DFT results

PdLi (space group P-6m2) (r2SCAN structure) was studied in HSE06 + Boltzmann transport with a constant mean free path (remark: the same calculation in r2SCAN missed its lab check; so anisotropic that a polycrystal's value can lie far from the mean), where its low-field Hall coefficient R0 for H ∥ a at T = 295 K equals -2.38 ×10⁻¹⁰ m³/C, its low-field ordinary Hall coefficient RH at 295 K for B ∥ c equals -1.52 ×10⁻¹⁰ m³/C and its ordinary RH at 295 K (low-field limit, directional average, negative if electron-like) equals -2.10 ×10⁻¹⁰ m³/C. Sn8Ba3Li4 (space group C2/m) (r2SCAN structure, axes b < c < a) was studied in PBEsol + Boltzmann transport with a constant mean free path (remark: the same calculation in r2SCAN missed its lab check; a component's sign depends on the scattering that is assumed; so anisotropic that a polycrystal's value can lie far from the mean), where its ordinary RH at 295 K (low-field limit, directional average, negative if electron-like) equals -21.3 ×10⁻¹⁰ m³/C. cubic ReO3 was studied in r²SCAN + Boltzmann transport with electron-phonon scattering (remark: this method missed its lab check on Hall coefficients for a constant mean free path), where its ordinary Hall coefficient for ωcτ ≪ 1 at 295 K (RH < 0 for electrons) equals -2.75 ×10⁻¹⁰ m³/C and its μ_Hall (T = 295 K, e-ph scattering only) equals 49 cm²/Vs. AlPdCa (space group Pbcm) (r2SCAN structure, axes c < a < b) was studied in r²SCAN with spin–orbit coupling + Boltzmann transport with a constant relaxation time (remark: the same calculation in r2SCAN missed its lab check on Hall coefficients for a constant mean free path; so anisotropic that a polycrystal's value can lie far from the mean), where its low-field Hall coefficient R0 for H ∥ a at T = 295 K equals -0.011 ×10⁻¹⁰ m³/C, its ordinary Hall effect (OHE) coefficient in a weak b-axis magnetic field at 295 K (negative for electrons) equals -6.51 ×10⁻¹⁰ m³/C, its low-field ordinary Hall coefficient RH at 295 K for B ∥ c equals -8.05 ×10⁻¹⁰ m³/C and its ordinary RH at 295 K (low-field limit, directional average, negative if electron-like) equals -4.86 ×10⁻¹⁰ m³/C. face-centered cubic Tl (r2SCAN structure) was studied in r²SCAN + Boltzmann transport with a constant relaxation time (remark: this method missed its lab check on Hall coefficients for a constant mean free path; the lattice has imaginary phonons at 295 K in one or more functionals), where its ordinary Hall coefficient for ωcτ ≪ 1 at 295 K (RH < 0 for electrons) equals 0.086 ×10⁻¹⁰ m³/C. ZnZr5Sb3 (space group P6_3/mcm) (r2SCAN structure) was studied in r²SCAN + Boltzmann transport with a constant mean free path (remark: this method missed its lab check; the bands' parts of the mean Hall coefficient nearly cancel, so unequal scattering could change even its sign), where its low-field Hall coefficient R0 for H ∥ a at T = 295 K equals 7.16 ×10⁻¹⁰ m³/C, its low-field ordinary Hall coefficient RH at 295 K for B ∥ c equals -21.8 ×10⁻¹⁰ m³/C and its ordinary RH at 295 K (low-field limit, directional average, negative if electron-like) equals -2.49 ×10⁻¹⁰ m³/C. Within r²SCAN with spin–orbit coupling + Boltzmann transport with a constant mean free path, L12 PdCu3 (space group Pm-3m) (r2SCAN structure) (remark: the same calculation in r2SCAN missed its lab check) is found to have an ordinary Hall coefficient for ωcτ ≪ 1 at 295 K (RH < 0 for electrons) of -0.759 ×10⁻¹⁰ m³/C. Ni3B (space group Pnma) (r2SCAN structure, axes c < a < b) was studied in HSE06 + Boltzmann transport with a constant relaxation time (remark: the same calculation in r2SCAN missed its lab check on Hall coefficients for a constant mean free path; a component's sign depends on the scattering that is assumed), where its low-field Hall coefficient R0 for H ∥ a at T = 295 K equals 0.047 ×10⁻¹⁰ m³/C, its ordinary Hall effect (OHE) coefficient in a weak b-axis magnetic field at 295 K (negative for electrons) equals -0.466 ×10⁻¹⁰ m³/C, its low-field ordinary Hall coefficient RH at 295 K for B ∥ c equals -2.07 ×10⁻¹⁰ m³/C and its ordinary RH at 295 K (low-field limit, directional average, negative if electron-like) equals -0.830 ×10⁻¹⁰ m³/C. TaNiAs (space group Pnma) (r2SCAN structure, axes b < a < c) was studied in r²SCAN + Boltzmann transport with a constant mean free path (remark: this method missed its lab check; a component's sign depends on the scattering that is assumed; the bands' parts of the mean Hall coefficient nearly cancel, so unequal scattering could change even its sign), where its low-field Hall coefficient R0 for H ∥ a at T = 295 K equals 16.7 ×10⁻¹⁰ m³/C, its ordinary Hall effect (OHE) coefficient in a weak b-axis magnetic field at 295 K (negative for electrons) equals 52.5 ×10⁻¹⁰ m³/C, its low-field ordinary Hall coefficient RH at 295 K for B ∥ c equals 2.93 ×10⁻¹⁰ m³/C and its ordinary RH at 295 K (low-field limit, directional average, negative if electron-like) equals 24.1 ×10⁻¹⁰ m³/C. Within HSE06 + Boltzmann transport with a constant mean free path, Ag2BaGe2 (space group I4/mmm) (r2SCAN structure) (remark: the same calculation in r2SCAN missed its lab check) is found to have a low-field Hall coefficient R0 for H ∥ a at T = 295 K of 0.493 ×10⁻¹⁰ m³/C, a low-field ordinary Hall coefficient RH at 295 K for B ∥ c of -0.015 ×10⁻¹⁰ m³/C and an ordinary RH at 295 K (low-field limit, directional average, negative if electron-like) of 0.323 ×10⁻¹⁰ m³/C. Al3AuLa (space group I4mm) (r2SCAN structure) was studied in r²SCAN + Boltzmann transport with a constant relaxation time (remark: this method missed its lab check on Hall coefficients for a constant mean free path), where its low-field Hall coefficient R0 for H ∥ a at T = 295 K equals 1.32 ×10⁻¹⁰ m³/C, its low-field ordinary Hall coefficient RH at 295 K for B ∥ c equals 0.611 ×10⁻¹⁰ m³/C and its ordinary RH at 295 K (low-field limit, directional average, negative if electron-like) equals 1.09 ×10⁻¹⁰ m³/C. Within r²SCAN with spin–orbit coupling + Boltzmann transport with a constant relaxation time, L12 Ni3Ge (r2SCAN structure) (remark: the same calculation in r2SCAN missed its lab check on Hall coefficients for a constant mean free path; the mean Hall coefficient's sign depends on the scattering that is assumed) is found to have an ordinary Hall coefficient for ωcτ ≪ 1 at 295 K (RH < 0 for electrons) of -8.84 ×10⁻¹⁰ m³/C. Heusler SnNi2Li (r2SCAN structure) was studied in r²SCAN + Boltzmann transport with a constant mean free path (remark: this method missed its lab check; the lattice has imaginary phonons at 295 K in one or more functionals; the bands' parts of the mean Hall coefficient nearly cancel, so unequal scattering could change even its sign), where its ordinary Hall coefficient for ωcτ ≪ 1 at 295 K (RH < 0 for electrons) equals 0.100 ×10⁻¹⁰ m³/C. RuSb (space group Pnma) (r2SCAN structure, axes b < a < c) was studied in PBEsol + Boltzmann transport with a constant mean free path (remark: the same calculation in r2SCAN missed its lab check; a component's sign depends on the scattering that is assumed), where its low-field Hall coefficient R0 for H ∥ a at T = 295 K equals 3.07 ×10⁻¹⁰ m³/C, its ordinary Hall effect (OHE) coefficient in a weak b-axis magnetic field at 295 K (negative for electrons) equals 0.403 ×10⁻¹⁰ m³/C, its low-field ordinary Hall coefficient RH at 295 K for B ∥ c equals 1.53 ×10⁻¹⁰ m³/C and its ordinary RH at 295 K (low-field limit, directional average, negative if electron-like) equals 1.67 ×10⁻¹⁰ m³/C. Within r²SCAN with spin–orbit coupling + Boltzmann transport with a constant relaxation time, cubic perovskite NbSrO3 (space group Pm-3m) (r2SCAN structure) (remark: the same calculation in r2SCAN missed its lab check on Hall coefficients for a constant mean free path) is found to have an ordinary Hall coefficient for ωcτ ≪ 1 at 295 K (RH < 0 for electrons) of -3.03 ×10⁻¹⁰ m³/C. CuHf4P (space group P4/mcc) (r2SCAN structure) was studied in r²SCAN + Boltzmann transport with a constant mean free path (remark: this method missed its lab check; the bands' parts of the mean Hall coefficient nearly cancel, so unequal scattering could change even its sign), where its low-field Hall coefficient R0 for H ∥ a at T = 295 K equals 1.69 ×10⁻¹⁰ m³/C, its low-field ordinary Hall coefficient RH at 295 K for B ∥ c equals 2.03 ×10⁻¹⁰ m³/C and its ordinary RH at 295 K (low-field limit, directional average, negative if electron-like) equals 1.80 ×10⁻¹⁰ m³/C.